RbK₂CdH₅ [I4/mcm] / r²SCAN / average Bader charge of Rb 0.80 e / average Bader charge of K 0.80 e / average Bader charge of Cd 0.49 e / average Bader charge of H -0.58 e
orthorhombic SrNi<sub>2</sub>Si<sub>2</sub> [Cmcm, #63] / r²SCAN / average Bader charge of Sr 1.41 e / average Bader charge of Ni -0.67 e / average Bader charge of Si -0.03 e
orthorhombic Au<sub>2</sub>Sb [Cmcm, #63] / r²SCAN / average Bader charge of Au -0.33 e / average Bader charge of Sb 0.66 e
tetragonal Cu<sub>2</sub>MnHfS<sub>4</sub> [I-42m, #121] / r²SCAN / average Bader charge of Cu 0.55 e / average Bader charge of Mn 1.22 e / average Bader charge of Hf 2.11 e / average Bader charge of S -1.11 e
monoclinic BaSn<sub>3</sub>Ge [Cm, #8] / r²SCAN / average Bader charge of Ba 1.29 e / average Bader charge of Sn -0.26 e / average Bader charge of Ge -0.52 e
NaAg5Cl12 [P-1] / r2SCAN+rVV10 / average Bader charge of Na 0.88 e / average Bader charge of Ag 0.86 e / average Bader charge of Cl -0.43 e
rhombohedral Y<sub>2</sub>Zn<sub>2</sub>Se [R-3m, #166] / r²SCAN / average Bader charge of Y 1.72 e / average Bader charge of Zn -0.93 e / average Bader charge of Se -1.58 e
cubic Rb<sub>2</sub>LiCeI<sub>6</sub> [Fm-3m, #225] / r2SCAN+U / average Bader charge of Rb 0.90 e / average Bader charge of Li 0.91 e / average Bader charge of Ce 1.84 e / average Bader charge of I -0.76 e
orthorhombic Co<sub>6</sub>CuGa<sub>5</sub> [Immm, #71] / r²SCAN / average Bader charge of Co -0.24 e / average Bader charge of Cu -0.03 e / average Bader charge of Ga 0.30 e
BaIn2 [Imma] / r²SCAN / average Bader charge of Ba 1.17 e / average Bader charge of In -0.59 e
hexagonal SrCuBi [P6<sub>3</sub>/mmc, #194] / r2SCAN+rVV10 / average Bader charge of Sr 1.41 e / average Bader charge of Cu -0.29 e / average Bader charge of Bi -1.12 e
CeAl4 [I4/mmm] / r²SCAN / average Bader charge of Ce 1.29 e / average Bader charge of Al -0.32 e
tetragonal Y<sub>2</sub>Rh<sub>4</sub>Ga<sub>3</sub>Al [P-4m2, #115] / r²SCAN / average Bader charge of Y 1.82 e / average Bader charge of Rh -1.45 e / average Bader charge of Ga 0.17 e / average Bader charge of Al 1.66 e
hexagonal MgNi<sub>6</sub>Sn<sub>6</sub> [P6/mmm, #191] / r²SCAN / average Bader charge of Mg 1.60 e / average Bader charge of Ni -0.31 e / average Bader charge of Sn 0.05 e
cubic MgPd<sub>2</sub>Bi [Fm-3m, #225] / r²SCAN / average Bader charge of Mg 1.61 e / average Bader charge of Pd -0.87 e / average Bader charge of Bi 0.14 e
tetragonal Nb<sub>4</sub>WGe<sub>3</sub> [I4/mcm, #140] / r²SCAN / average Bader charge of Nb 0.81 e / average Bader charge of W -0.01 e / average Bader charge of Ge -1.08 e
tetragonal Ca<sub>2</sub>Sb [I4/mmm, #139] / r2SCAN+rVV10 / average Bader charge of Ca 1.29 e / average Bader charge of Sb -2.16 e
orthorhombic BaCoF<sub>5</sub> [P2<sub>1</sub>2<sub>1</sub>2<sub>1</sub>, #19] / r2SCAN+U / average Bader charge of Ba 1.77 e / average Bader charge of Co 1.98 e / average Bader charge of F -0.75 e
cubic NbV<sub>2</sub>W [Fm-3m, #225] / r²SCAN / average Bader charge of Nb 0.27 e / average Bader charge of V 0.51 e / average Bader charge of W -1.28 e
YHfPd4Al2 [P-6m2] / r²SCAN / average Bader charge of Y 1.78 e / average Bader charge of Hf 1.81 e / average Bader charge of Pd -1.67 e / average Bader charge of Al 1.55 e
cubic CsAg<sub>3</sub>HfS<sub>4</sub> [P-43m, #215] / r2SCAN+rVV10 / average Bader charge of Cs 0.83 e / average Bader charge of Ag 0.37 e / average Bader charge of Hf 2.04 e / average Bader charge of S -1.00 e
Rb3ZnH5 [I4/mcm] / r²SCAN / average Bader charge of Rb 0.80 e / average Bader charge of Zn 0.59 e / average Bader charge of H -0.60 e
tetragonal Sc<sub>4</sub>AuAl<sub>3</sub> [P4/mmm, #123] / r²SCAN / average Bader charge of Sc 1.39 e / average Bader charge of Au -1.82 e / average Bader charge of Al -1.25 e
hexagonal Ta<sub>2</sub>TeSe<sub>3</sub> [P-6m2, #187] / r2SCAN+rVV10 / average Bader charge of Ta 1.55 e / average Bader charge of Te -0.58 e / average Bader charge of Se -0.84 e
tetragonal ZrNbIn<sub>2</sub> [P4/mmm, #123] / r²SCAN / average Bader charge of Zr 1.09 e / average Bader charge of Nb 0.20 e / average Bader charge of In -0.64 e
hexagonal TiCoGa [P-62m, #189] / r²SCAN / average Bader charge of Ti 1.35 e / average Bader charge of Co -1.03 e / average Bader charge of Ga -0.32 e
ZrMnC [P-62m] / r²SCAN / average Bader charge of Zr 1.55 e / average Bader charge of Mn 0.25 e / average Bader charge of C -1.81 e
orthorhombic ZrNiAl<sub>4</sub> [Cmcm, #63] / r²SCAN / average Bader charge of Zr 1.26 e / average Bader charge of Ni -3.86 e / average Bader charge of Al 0.65 e
monoclinic C<sub>8</sub>H<sub>10</sub>N<sub>4</sub>O<sub>2</sub> [P2<sub>1</sub>/c, #14] / r2SCAN+rVV10 / average Bader charge of C 0.29 e / average Bader charge of H 0.34 e / average Bader charge of O -0.82 e / average Bader charge of N -1.00 e
tetragonal Sc<sub>3</sub>AgO [I4/mcm, #140] / r²SCAN / average Bader charge of Sc 1.44 e / average Bader charge of Ag -2.74 e / average Bader charge of O -1.58 e
rhombohedral Tl<sub>3</sub>ScPu<sub>3</sub>S<sub>8</sub> [R-3m, #166] / r2SCAN+rVV10 / average Bader charge of Tl 0.63 e / average Bader charge of Sc 1.88 e / average Bader charge of Pu 1.87 e / average Bader charge of S -1.17 e
cubic Y<sub>2</sub>PtAu [Fm-3m, #225] / r²SCAN / average Bader charge of Y 1.75 e / average Bader charge of Pt -1.93 e / average Bader charge of Au -1.56 e